- alpha-Al₂O₃ [R3̄c], defect pair of a Ca dopant on an Al site and a Hf dopant on an Al site (CaAl–HfAl), charge +1, spin 1/2, about C1 symmetry, nucleus: O with 4 Al at 1.84 to 1.98 Å, 2.79 Å from the atom with the most spin: DFT-HSE06 isotropic hyperfine interaction with the oxygen-17 nucleus -3.47 MHz, ¹⁷O dipolar hyperfine coupling T (A∥ = a_iso + 2T) -4.26 MHz, eQV_zz/h at the ¹⁷O nucleus 2.15 MHz, η 0.69, ∫(ρ↑ − ρ↓) dV over the atom's Voronoi cell 0.023 electrons, atomic s spin population ρs (PAW sphere) 0.001 electrons
- monoclinic O₂Zr, Nb dopant on a Zr site (NbZr), charge -1, spin 1, about C1 symmetry, nucleus: O with 2 Zr at 2.01 to 2.09 Å and 1 Nb at 2.13 Å, 2.13 Å from the atom with the most spin: PBEsol on HSE06 geometries isotropic hyperfine interaction with the oxygen-17 nucleus 3.59 MHz, ¹⁷O dipolar hyperfine coupling T (A∥ = a_iso + 2T) 1.24 MHz, eQV_zz/h at the ¹⁷O nucleus -1.46 MHz, ∫(ρ↑ − ρ↓) dV over the atom's Voronoi cell 0.069 electrons
- HfO₂ [Pca2₁], defect pair of a Mg dopant on a Hf site and a Si dopant on a Hf site (MgHf–SiHf), charge -3, spin 1/2, about C1 symmetry, nucleus: O with 1 Si at 1.67 Å, 1 Mg at 2.11 Å and 1 Hf at 2.14 Å, 1.67 Å from the atom with the most spin: DFT-HSE06 (remark: the electron may be partly the host's own) isotropic hyperfine interaction with the oxygen-17 nucleus -43.0 MHz, ¹⁷O dipolar hyperfine coupling T (A∥ = a_iso + 2T) -10.1 MHz, ∫(ρ↑ − ρ↓) dV over the atom's Voronoi cell 0.057 electrons, atomic s spin population ρs (PAW sphere) 0.005 electrons, p-orbital spin population in the atom's PAW sphere 0.043 electrons